[DD-r2SCAN] diamond-cubic germanium, Brᵢ migration, path: the lowest for long-range travel, charge +1 (remark: the same calculation in r2SCAN missed its lab check): migration volume (positive if pressure raises the barrier) = 4.6 Å³, slope of the migration barrier with tensile biaxial strain in the (001) plane (minimum over orientations) = -60 meV/%, slope of the migration barrier with tensile biaxial strain in the (001) plane (maximum over orientations) = 36 meV/%, slope of the migration barrier with tensile strain under uniaxial stress along [110] (minimum over orientations) = -60 meV/%, slope of the migration barrier with tensile strain under uniaxial stress along [110] (maximum over orientations) = 55 meV/%
[PBE0-D3(BJ)//ωB97X-D3(BJ)] gas-phase ion-pair formation e⁻ + SnMe(OMe) → Sn(OMe)⁺ + CH3⁻ + e⁻ (remark: not checked against measurements): thermochemical threshold energy at 0 K = 8.95 eV
[r2SCAN+rVV10//rev-vdW-DF2] Al(CH₂CHCH₂)(C₂H₅)₂* → Al(CH₂CHCH₂)(C₂H₅)* + C₂H₅* on Al/Ir-terminated IrAl(110) (remark: the same calculation in rev-vdW-DF2 missed its lab check): activation barrier from the adsorbed reactant = 0.14 eV, energy of the transition state relative to the gas-phase reactant = -3.24 eV
[r2SCAN meta-GGA] an O vacancy holding two H in amorphous In-Ga-Zn oxide (In:Ga:Zn = 1:4:1), mean over sites (remark: a learned potential made the glass; not checked against measurements): lowest single-hop barrier (charge 0, H moves among the metals) = 0.88 eV, lowest single-hop barrier (charge 0, from two H on metals to one H on metal and a hydroxyl) = 1.06 eV, lowest single-hop barrier (charge 0, from two H on metals to H2) = 1.36 eV
[r2SCAN meta-GGA] amorphous indium gallium oxide with an atomic In:Ga ratio of 1:2, O atom (bonded to 1 In and 2 Ga at 1.85 to 2.12 Å), non-defective cell, melt-quench realization 1 (remark: such values missed their lab check; a learned potential made the glass): quadrupole coupling C_Q of ¹⁷O = 4.49 MHz, field-gradient asymmetry η = 0.18
[optB88-vdW//r2SCAN+rVV10] hydrogen-passivated Si₀.₅Ge₀.₅(100)-(2×1) surface with a single H on every dimer atom, reaction Ge-H* + BCl3 → Ge-Cl* + BHCl2, surface cell area 1.22 nm² (remark: not checked against measurements; one random arrangement of the alloy): reaction energy (from the separated reactants to the adsorbed products) = -0.49 eV, reaction energy (from the separated reactants to the separated products) = -0.17 eV, desorption energy of the gaseous product = 0.32 eV
[r2SCAN meta-GGA] nitrogen-on-oxygen substitutional defect in InGaZnO₄ (amorphous), O site with d(O–Zn) = 1.91 Å and d(O–In) = 2.09, 2.18, 2.27 Å in the defect-free cell (remark: a learned potential made the glass; not checked against measurements, and a related check on crystals missed; a single hole may be bound too weakly; one site in one model; the holes would rather be in the valence band): transition level below conduction band (+1/0) = 1.71 eV, transition level above valence band (+1/0) = -0.17 eV
[HSE06 on r2SCAN geometries] In-Ga-Zn oxide (amorphous, 3:2:1 metal atomic ratio), O atom (bonded to 2 In and 1 Ga; to 2 In, 1 Ga and 1 Zn without the defect; 2.47 Å from the defect) at an O vacancy holding one H (charge -1; as H on metal; the missing O was bonded to 3 In and 1 Ga; nearest metals Ga at 2.0 Å, In at 2.3 Å, In at 2.3 Å, In at 2.8 Å and Zn at 3.5 Å) (remark: such values missed their lab check; a learned potential made the glass; it may ionize in a larger cell; metals trap two of the electrons, and in HSE06 such forms are almost never as stable as charge +1; includes a lasting rearrangement of the glass): quadrupole coupling C_Q of ¹⁷O = 5.25 MHz
[B2GP-PLYP-D3(BJ)//ωB97X-D3(BJ)] gas-phase dissociative electron attachment e⁻ + AsH2(OiPr) → AsH(OiPr) + H⁻ (remark: not checked against measurements): thermochemical threshold energy at 0 K = 2.33 eV
[r2SCAN meta-GGA] (O₂)_i in a-In₂O₃, at a site beside a void where it rests at charge 0 as a triplet O2 molecule, with O bonded to In at 2.62 Å, In at 2.64 Å, and O bonded to no metal, Fermi level at the conduction band minimum, against O2 gas (remark: a learned potential made the glass; not checked against measurements, and a related check on crystals missed; without dispersion; one site in one model): formation energy (charge 0) = 0.91 eV, formation energy (charge -1) = 0.63 eV, formation energy (charge -2) = 0.45 eV
[r2SCAN ΔSCF] wurtzite gallium(III) nitride, Sn_Ga–V_N pair, charge 0, atom: Ga with 3 N at 1.95 to 2.07 Å, 1.8 Å from the defect (remark: such values missed their lab check, which had only other elements): core-level Ga 2p binding-energy shift (relative to the perfect crystal) = -0.40 eV, initial-state part of the Ga 2p shift (relative to the perfect crystal) = 0.11 eV, final-state (screening) part of the Ga 2p shift (relative to the perfect crystal) = -0.51 eV
[ωB97M-V//ωB97X-D3(BJ)] gaseous Mo(NtBu), name: (tert-butylimido)molybdenum: Mo 5s share of the extra electron's orbital in the relaxed anion = 84 %, Mo 4d share of the extra electron's orbital in the relaxed anion = 10 %, share of the extra electron's orbital in the relaxed anion that lies outside the free atoms' occupied shells = 5 %, root-mean-square radius of the extra electron's orbital in the relaxed anion = 2.5 Å
[transition-state theory on rev-vdW-DF2//r2SCAN+rVV10] clean Cu(111) surface, reaction [CH3O3S]* + Ru(tmm)(CO)3 → [CH3O3S]Ru(tmm)(CO)2* + CO (Ru(tmm)(CO)3 = tricarbonyl(trimethylenemethane)ruthenium) at a full inhibitor layer of methanesulfonic acid (bound by MeSO3H → CH3SO3* + ½ H2; 5.4 per nm²), 1.48 nm² periodic slab, gas held at 10 Pa (remark: not checked against measurements; an unconfirmed saddle; the reference layer relaxed to a lower form; with estimated vibrations): Arrhenius activation energy of the reaction from the adsorbed state (250 °C) = 1.87 eV, log10 of the rate constant of the reaction from the adsorbed state in s⁻¹ (250 °C) = -5.0, log10 of the reverse rate constant in s⁻¹ (250 °C) = 7.5, log10 of the reaction probability per collision (250 °C) = -19.6
[r2SCAN on r2SCAN+rVV10 geometries] La on the Hf sublattice paired with a missing O atom at the 180° ferroelectric domain wall on (010) in polar orthorhombic (Pca2₁) HfO₂, X2^- mode changes sign across the DW, polar layers unshifted (locally Pbca), q = +1, pair at (0, 0, 0) and (-0.25, -0.25, 0.25) in the nonpolar reference cell, O_3c site, 1 pair/53 Å² of DW (remark: not checked against measurements; uncorrected for its images' field, which can attract the wall): binding energy to the wall (positive if they attract) = 0.034 eV, size of its energy difference between the two domains = 0.001 eV
[DD-r2SCAN] low quartz (silicon dioxide), Sc_Si center, total magnetic moment 2 μB for q = +1 and 1 μB for q = 0, metastable configuration at q = +1 (remark: the same atoms are lower as another defect; such values missed their lab check): vertical emission energy if radiative (electron capture at charge +1) = 6.85 eV, vertical photoionization energy (electron release from charge 0) = 10.02 eV, vertical emission energy if radiative (hole capture at charge 0) = 0.56 eV, vertical photoionization energy (hole release from charge +1) = 3.73 eV
[a collision-limit estimate on CCSD(T)//PBE0-D3(BJ)] the gas-phase reaction In(CH2SiMe3)Cl2 → InCl2 + CH2SiMe3 (remark: not checked against measurements): log10 of an upper bound on the high-pressure rate constant in s⁻¹ (200 °C) = -10.3, log10 of an upper bound on the high-pressure rate constant in s⁻¹ (300 °C) = -5.0, log10 of an upper bound on the high-pressure rate constant in s⁻¹ (400 °C) = -1.3